First-principles data

Compound  Case  Method  Remark  Result
dissociation of H from adsorbed SiHOC(CH3)(CHC(CH3)(O)), leaving SiOC(CH3)(CHC(CH3)(O))* with H* also adsorbed, at Ru(10-11)  -  optB88-vdW//rev-vdW-DF2  the same calculation in rev-vdW-DF2 missed its lab check; the saddle is mainly another motion than the bond's breaking  forward barrier E_a,fwd, referenced to the adsorbed reactant 0.09 eV
elementary step CH3CH(CH3)OH* → CH3CH(CH2)OH* + H* on O-covered Mo(110) with 10.7 preadsorbed O atoms per nm²  slab area 1.12 × 10⁻¹⁴ cm² per cell  RPBE//rev-vdW-DF2  the layer has a lower arrangement that the search missed; the barrier may be too high, as the path starts above the reactants' lowest state  forward barrier E_a,fwd, referenced to the adsorbed reactant 1.88 eV; transition-state destabilization relative to the clean surface, both energies referenced to the gas (positive = less stable) 0.77 eV
reaction Rh(MeCp)(chd)* → Rh(cyclo[C(CH2)CHCHCHCH])(chd)* + H* on Rh(111) precovered with 5.7 NH per nm²  1.57 nm² cell, chd: 1,3-cyclohexadiene  RPBE//rev-vdW-DF2  the barrier may be far too high, as the path may not begin at the reactant's lowest pose; the reactant is unbound in this method, so this means little  forward barrier E_a,fwd, referenced to the adsorbed reactant 2.05 eV
reaction Ir(MeCp)(chd)* → Ir(cyclo[C(CH2)CHCHCHCH])(chd)* + H* on Ir(100)  chd: 1,3-cyclohexadiene  r²SCAN+rVV10//rev-vdW-DF2  the same calculation in rev-vdW-DF2 missed its lab check; an adsorbate's ring lies on the surface, and has nearly left its metal  forward barrier E_a,fwd, referenced to the adsorbed reactant 0.74 eV